1. SrCu₂F₈ (space group I4̄): r2SCAN highest phonon frequency 721 cm-1, highest longitudinal phonon frequency at gamma 715 cm-1, mean phonon frequency 290 cm-1, Debye temperature of the mean phonon frequency 556 K, widest phonon gap 158 cm-1, zero point energy 53.9 meV/atom
2. ZnBeS2 (space group R3m): r2SCAN highest phonon frequency 633 cm-1, highest longitudinal phonon frequency at gamma 633 cm-1, mean phonon frequency 296 cm-1, Debye temperature of the mean phonon frequency 568 K, widest phonon gap 12 cm-1, zero point energy 55.0 meV/atom
3. tantalum triselenide (TaSe₃) (space group P2₁/m): r2SCAN+rVV10 highest phonon frequency 292 cm-1, mean phonon frequency 161 cm-1, Debye temperature of the mean phonon frequency 308 K, widest phonon gap 0 cm-1, zero point energy 29.9 meV/atom, isochoric specific heat at 298 K 0.226 J/(g K)
4. GaAl4Sb5 (space group Imm2): r2SCAN+rVV10 highest phonon frequency 341 cm-1, highest longitudinal phonon frequency at gamma 335 cm-1, mean phonon frequency 189 cm-1, Debye temperature of the mean phonon frequency 363 K, widest phonon gap 76 cm-1, zero point energy 35.2 meV/atom
5. Cd2Ge2AsP3 (space group C2): r2SCAN highest phonon frequency 385 cm-1, highest longitudinal phonon frequency at gamma 385 cm-1, mean phonon frequency 205 cm-1, Debye temperature of the mean phonon frequency 393 K, widest phonon gap 27 cm-1, zero point energy 38.1 meV/atom
6. Fe₂Co (space group Cmmm): r2SCAN highest phonon frequency 333 cm-1, mean phonon frequency 233 cm-1, Debye temperature of the mean phonon frequency 447 K, widest phonon gap 0 cm-1, zero point energy 43.3 meV/atom, isochoric specific heat at 298 K 0.393 J/(g K)
7. SnTe₂Se₆ (space group C2/m): r2SCAN+rVV10 highest phonon frequency 242 cm-1, highest longitudinal phonon frequency at gamma 242 cm-1, mean phonon frequency 120 cm-1, Debye temperature of the mean phonon frequency 231 K, widest phonon gap 0 cm-1, zero point energy 22.4 meV/atom
8. anti-bixbyite trizinc dinitride: r2SCAN (remark: may be too low, without LO-TO splitting) highest phonon frequency 583 cm-1
9. dicobalt chloride trihydroxide (Co₂(OH)₃Cl) (space group C2/m): r2SCAN+U highest phonon frequency 3744 cm-1, highest longitudinal phonon frequency at gamma 3744 cm-1, mean phonon frequency 762 cm-1, Debye temperature of the mean phonon frequency 1462 K, widest phonon gap 2819 cm-1, zero point energy 141.7 meV/atom
10. Ca4O3F2 (space group C2/m): r2SCAN highest phonon frequency 566 cm-1, highest longitudinal phonon frequency at gamma 566 cm-1, mean phonon frequency 283 cm-1, Debye temperature of the mean phonon frequency 543 K, widest phonon gap 0 cm-1, zero point energy 52.7 meV/atom
11. monocalcium gallate (CaGa₂O₄) (space group Fd3̄m): r2SCAN highest phonon frequency 719 cm-1, mean phonon frequency 348 cm-1, Debye temperature of the mean phonon frequency 668 K, widest phonon gap 24 cm-1, zero point energy 64.7 meV/atom, isochoric specific heat at 298 K 0.557 J/(g K)
12. Y₃Mg₇Ru (space group P6₃/mmc): r2SCAN highest phonon frequency 325 cm-1, mean phonon frequency 159 cm-1, Debye temperature of the mean phonon frequency 306 K, widest phonon gap 0 cm-1, zero point energy 29.6 meV/atom, isochoric specific heat at 298 K 0.483 J/(g K)